Computed values

## ordered InSe0.75S0.25 (P2/m, No. 10), nanosheet, 2 ML
HSE06+D3 results
cleavage energy: 0.19 J/m2

## NiSeS (R-3m, No. 166), nanosheet, 1 layer thick
r²SCAN+D3(BJ) results
cleavage energy: 0.55 J/m2

## InGa5Te3Se3 (Cm), sheet, 2 layers
LDA results
cleavage energy: 0.24 J/m2

## VSn2S6 (R-3), sheet, 2 layers
BEEF-vdW results
remark: doubtful: the cells may differ in a second way, such as a distortion that only some of them made, so their differences needn't come from the stated change
cleavage energy: 0.09 J/m2

## Bi2Sb2Ga2Te9 (C2/m), sheet, 2 layers
r²SCAN+rVV10 results
cleavage energy: 0.31 J/m2

## TiSn4S5Se5 (Cm, No. 8), nanosheet, 2 ML
r²SCAN+D3(BJ) results
cleavage energy: 0.32 J/m2

## CdAt2 (R-3m, No. 166), nanosheet, 1 layer thick
HSE06+D3 results
cleavage energy: 0.15 J/m2

## Hf2ZrTiTe8 (C2/m), sheet, 2 layers
r²SCAN+D3(BJ) results
cleavage energy: 0.38 J/m2

## mercury vanadium oxide (HgVO3) (P-1, No. 2), nanosheet, 2 ML
rVV10 results
cleavage energy: 0.79 J/m2

## SrBiSe2F (P4/nmm), sheet, 2 layers
HSE06+D3 results
cleavage energy: 0.45 J/m2

## AsSe2 (C2/m, No. 12), nanosheet, 5 ML
rVV10 results
cleavage energy: 0.43 J/m2

## tin(II) monofluorophosphate (P21/c, No. 14), nanosheet, 2 ML
vdW-DF-cx results
cleavage energy: 0.47 J/m2